MnThB4 [Pbam], double counting: fixed, bands: r2scan, kelvin: 600 by r²SCAN+DMFT at 600 K with a fixed double counting (remark: with mostly assumed scattering) → κel (DMFT, PM phase, T = 600 K) 9.7 W/m-K
CoLaN [P42/mmc], double counting: following, bands: r2scan, kelvin: 600 by r²SCAN+DMFT at 600 K (remark: with mostly assumed scattering) → κel (DMFT, PM phase, T = 600 K) 15.4 W/m-K
Ni3Co2As2 [Ibam] by r²SCAN+DMFT at 600 K with a fixed double counting (remark: with mostly assumed scattering) → κel (DMFT, PM phase, T = 600 K) 20.0 W/m-K